In4HgSb4Te in R3m, No. 160, lattice fixed to that of HgIn4As4Te by r2SCAN => mean NN distance 2.668 angstrom, avg. NN distance at the Sb site (4 neighbors) 2.677 angstrom
TiZrGe2Se2 in P4mm, No. 99, lattice fixed to that of ZrTiSi2Se2 by r2SCAN => mean NN distance 2.640 angstrom, avg. NN distance at the Ge site (8 neighbors) 2.647 angstrom
GaIn5P3Sb3 in P3m1, No. 156, uniaxially strained by +2.4% along [0001], zero transverse strain by r2SCAN => mean NN distance 2.607 angstrom, shortest Ga–neighbor distance in the first coordination shell 2.395 angstrom, longest Ga bond length in the first coordination shell 2.679 angstrom
Al4Ir5Hf in P4/mmm, No. 123, uniaxially strained by +2.25% along [001], zero transverse strain by r2SCAN => mean NN distance 2.630 angstrom, shortest Hf–neighbor distance in the first coordination shell 2.870 angstrom, longest Hf bond length in the first coordination shell 2.975 angstrom
Mo2TiSe3Te3 in Cm, on the lattice of Hf2TiSe3Te3 by r2SCAN+rVV10 => mean NN distance 2.592 angstrom, avg. NN distance at the Mo site (6 neighbors) 2.700 angstrom
Cu3TaTi2 in Cmmm, No. 65, lattice fixed to that of Ti2TaAl3 by r2SCAN => mean NN distance 2.792 angstrom, avg. NN distance at the Cu site (12 neighbors) 2.838 angstrom
stannite-type CdCu2SiTe4, (110) plane strained biaxially by +2.4%, remaining dimensions unchanged by HSE06 => mean NN distance 2.622 angstrom, shortest Cd–neighbor distance in the first coordination shell 2.877 angstrom, longest Cd bond length in the first coordination shell 2.906 angstrom
MgCoRuZr in F-43m, No. 216, lattice fixed to that of ZrRuCoAl by PBEsol => mean NN distance 2.648 angstrom, avg. NN distance at the Mg site (8 neighbors) 2.648 angstrom
Rb2GeSb2 in Ibam, No. 72, lattice fixed to that of Rb2SnSb2 by HSE06 => mean NN distance 3.144 angstrom, avg. NN distance at the Ge site (4 neighbors) 2.710 angstrom
KSbN2 in Fd-3m, No. 227 by r2SCAN (remark: doubtful: two programs disagree under PBEsol) => mean NN distance 2.350 angstrom, lattice parameter along the a axis 8.835 angstrom, avg. NN distance at the Sb site (4 neighbors) 1.913 angstrom
Pt3NiCo4 in Cm, No. 8, lattice fixed to that of Co4PdPt3 by PBEsol => mean NN distance 2.459 angstrom, avg. NN distance at the Ni site (13 neighbors) 2.682 angstrom
Hf2Ti2SnS10 in C2/m, +2.4% biaxial strain in the (100) plane, other dimensions held by r2SCAN+D3(BJ) => mean NN distance 2.475 angstrom, shortest Ti–neighbor distance in the first coordination shell 2.397 angstrom, longest Ti bond length in the first coordination shell 2.530 angstrom
CaCO3 in Pmmn, No. 59, lattice fixed to that of SrCO3 by HSE06 => mean NN distance 1.515 angstrom, avg. NN distance at the Ca site (16 neighbors) 2.931 angstrom
LuHI2 in P63/mmc, No. 194, uniaxially strained by +1.6% along [11-20], zero transverse strain by HSE06+D3 => mean NN distance 2.658 angstrom, shortest I–neighbor distance in the first coordination shell 3.068 angstrom, longest I bond length in the first coordination shell 3.083 angstrom
Rh7Ge in Pmm2, No. 25, lattice fixed to that of Co7Ge by PBEsol => mean NN distance 2.466 angstrom, avg. NN distance at the Rh site (12 neighbors) 2.476 angstrom
Be2Hg2SeTe3 in P3m1, No. 156, (10-10) plane strained biaxially by +2.4%, remaining dimensions unchanged by r2SCAN => mean NN distance 2.569 angstrom, shortest Be–neighbor distance in the first coordination shell 2.476 angstrom, longest Be bond length in the first coordination shell 2.607 angstrom